Calculated properties

According to r²SCAN, Ca2Ir4ZnSi3 (P-4m2) has a minimum iridium–silicon bond distance d_min of 2.37 Å, a minimum iridium–zinc bond distance d_min of 2.46 Å and a minimum calcium–iridium bond distance d_min of 3.12 Å.

According to r2SCAN+rVV10, C5H5Br3GaN (P21/c, monoclinic) has a minimum hydrogen–carbon bond distance d_min of 1.08 Å, a minimum nitrogen–carbon bond distance d_min of 1.34 Å, a minimum nitrogen–gallium bond distance d_min of 1.98 Å and a minimum gallium–bromine bond distance d_min of 2.31 Å.